DFT results

InGaZnO₄ quenched into the amorphous state at 270 K ps⁻¹, O atom (bonded to 2 In and 1 Zn; to 2 In, 1 Ga and 1 Zn without the defect; 2.74 Å from the defect) at an O vacancy (charge +2; the missing O was bonded to 1 In, 1 Ga and 1 Zn; nearest metals Ga at 1.7 Å, Zn at 2.4 Å, In at 2.9 Å, Zn at 3.1 Å and In at 3.6 Å) by HSE06 on r2SCAN geometries (remark: such values missed their lab check; a learned potential made the glass; the structure isn't a minimum in HSE06) => quadrupole coupling C_Q of ¹⁷O 5.54 MHz